{"compound": "disordered RuO2 layer on Ru(0001), with 3.8 OH per nm² (a model of ruthenium's native oxide) versus amorphous SiO2 with 4.1 OH per nm²", "system": "initial uptake of tricarbonyl(trimethylenemethane)ruthenium after the inhibitor (dimethylamino)trimethylsilane (100 Pa; a full layer wherever it stays), gas-phase precursor at a pressure of 10 Pa", "method": "transition-state theory on optB88-vdW//r2SCAN+rVV10 (no better than guessing on published processes)", "remark": "r2SCAN+rVV10 missed its lab check on sticking probabilities; first steps on ideal surfaces, not a film's selectivity; one patch of a glass that a learned potential made; the limits are for a further step that takes 1 s or no time; the reference surface relaxed to a lower form; the slab has a lower form; this approach missed its lab check on selectivity; uptake on SiO2 is rough; uptake on oxidised Ru is rough", "lower-bound estimate of the decadic logarithm of the uptake-rate ratio of oxidised Ru to SiO₂ at 150 °C": 9.0, "lower-bound estimate of the decadic logarithm of the uptake-rate ratio of oxidised Ru to SiO₂ at 250 °C": 7.4, "log10(rox-Ru/r_SiO₂) upper bound (150 °C)": 13.5, "log10(rox-Ru/r_SiO₂) upper bound (250 °C)": 12.0}